First-principles data

1. MgNpBr6 (No. 12): r2SCAN+rVV10 average volume per atom 31.2 Å3/atom
2. Sn2(PO4)2(SO4) (No. 9): DFT (r2SCAN) average volume per atom 13.9 Å3/atom
3. Nb3Al3N (Fd-3m): DFT (r2SCAN) avg. Bader vol. (Nb) 15.7 Å³, avg. Bader vol. (Al) 14.2 Å³, avg. Bader vol. (N) 10.4 Å³
4. Hf3Se2 (No. 139): r2SCAN+rVV10 single-crystal elastic constant C11 200 GPa, single-crystal elastic constant C12 104 GPa, single-crystal elastic constant C13 29.2 GPa, single-crystal elastic constant C33 57.1 GPa, single-crystal elastic constant C44 36.5 GPa, single-crystal elastic constant C66 128 GPa